Computed values

Q: What does r²SCAN+rVV10 give for Ca2 Hf1 O4 (Pbam, #55)?
A: The electron effective mass is 0.71 m0.

Q: What does HSE06 with spin-orbit coupling where it matters, over all directions give for langasite-type La$_{3}$Ga$_{5}$SnO$_{14}$?
A: The electron effective mass is 0.42 m0.